Task: estimate the HSE06 on r²SCAN geometries result for a Zn atom (bonded to 4 O; 2.70 Å from the defect) at interstitial H (charge -1; as H on metal; nearest metals Zn at 1.7 Å, Zn at 1.7 Å, Ga at 2.6 Å, Zn at 2.7 Å and Ga at 3.0 Å) in amorphous multicomponent oxide with In, Ga and Zn cations in a mole ratio of 1:3:6 (remark: such values missed their lab check; a learned potential made the glass; usually not the lowest form at this charge).
Answer: nuclear quadrupole coupling constant C_Q of ⁶⁷Zn 33.6 MHz

Q: What does DFT-r2SCAN give for a Zn atom (bonded to 4 O at 1.91 to 2.06 Å) in amorphous InGaZnO4 generated with a cooling rate of 270 K/ps (pristine, quenched model 3) (remark: such values missed their lab check; a learned potential made the glass)?
A: The nuclear quadrupole coupling constant C_Q of ⁶⁷Zn is -18.9 MHz and the quadrupolar asymmetry parameter ηQ is 0.65.

Task: estimate the LAK on r²SCAN geometries result for a Zn atom (bonded to 4 O; to 5 O without the defect; 2.70 Å from the defect) at an O vacancy holding two H (charge +2; as one H on metal and a hydroxyl; the missing O was bonded to 1 In and 3 Zn; nearest metals Zn at 1.9 Å, Zn at 1.9 Å, In at 2.4 Å, Zn at 2.5 Å and Zn at 3.0 Å) in a-InZnO (In:Zn = 1:3) (remark: such values missed their lab check; a learned potential made the glass).
Answer: nuclear quadrupole coupling constant C_Q of ⁶⁷Zn 21.0 MHz

Task: estimate the DFT-r2SCAN result for a Zn atom (bonded to 4 O; to 5 O without the defect; 2.50 Å from the defect) at an O vacancy (charge 0; the missing O was bonded to 2 In, 1 Ga and 1 Zn; nearest metals In at 1.6 Å, In at 2.0 Å, Zn at 2.5 Å, Ga at 2.8 Å and Zn at 3.6 Å) in amorphous In-Ga-Zn oxide (In:Ga:Zn = 5:1:3) (remark: such values missed their lab check; a learned potential made the glass; the sign means little, as η is near 1).
Answer: nuclear quadrupole coupling constant C_Q of ⁶⁷Zn -19.8 MHz and quadrupolar asymmetry parameter ηQ 0.95

Task: estimate the HSE06 on r²SCAN geometries result for a Zn atom (bonded to 4 O at 1.96 to 2.05 Å) in a-GaZnO (Ga:Zn = 1:1) (pristine, quenched model 1) (remark: such values missed their lab check; a learned potential made the glass).
Answer: nuclear quadrupole coupling constant C_Q of ⁶⁷Zn 20.7 MHz

Task: estimate the HSE06 on r²SCAN geometries result for a Zn atom (bonded to 3 O; to 5 O without the defect; 3.32 Å from the defect) at interstitial H (charge -1; as a hydroxyl; nearest metals Zn at 2.3 Å, Zn at 2.3 Å, Zn at 2.5 Å, In at 2.6 Å and Ga at 2.7 Å) in amorphous multicomponent oxide with In, Ga and Zn cations in a mole ratio of 5:1:6 (remark: such values missed their lab check; a learned potential made the glass; it may ionize in a larger cell; metals trap two of the electrons, and in HSE06 such forms are almost never as stable as charge +1; includes a lasting rearrangement of the glass).
Answer: nuclear quadrupole coupling constant C_Q of ⁶⁷Zn 32.8 MHz